Calculated properties

Compound, System, Functional, Remark, Result
the reaction CHCHCHCHC* → CCHCHCHC* + H* on Al-terminated θ-CuAl2(001), -, optB88-vdW//rev-vdW-DF2, not checked against measurements, "reaction energy relative to isolated adsorbed species, without coadsorbate interactions 0.10 eV"
Si₀.₅Ge₀.₅(100)(2×1) at 1 ML H coverage (one H on each dimer atom), "reaction Si-H* + Ge2H6 → Si-GeH2(GeH3)* + H2, supercell area of 1.22 nm²", rev-vdW-DF2//r2SCAN+rVV10, not checked against measurements; one random arrangement of the alloy, "ΔE, separated reactants → adsorbed products -0.55 eV; overall energy change of reaction from isolated reactants to isolated products -0.50 eV; byproduct desorption energy, E_des 0.05 eV"